First-principles data

According to transition-state theory on RPBE//r²SCAN+rVV10, the reaction O-H* + Si2Cl6 → O-SiCl3* + SiHCl3 (first ligand exchange; SiCl3 = trichlorosilyl) on amorphous SiO2 with a surface OH density of 4.1 nm⁻² (1.45 nm² cell) (remark: r2SCAN+rVV10 missed its lab check on barriers; a lower path may exist; one patch of a glass that a learned potential made) has a log10 of the rate of crossing the barrier in s⁻¹ (from the gas at 1 Torr, per free site, 100 °C) of -28.1, a log10 of the rate of crossing the barrier in s⁻¹ (from the gas at 1 Torr, per free site, 200 °C) of -22.3, a log10 of the rate of crossing the barrier in s⁻¹ (from the gas at 1 Torr, per free site, 300 °C) of -18.4 and a log10 of the rate of crossing the barrier in s⁻¹ (from the gas at 1 Torr, per free site, 400 °C) of -15.7.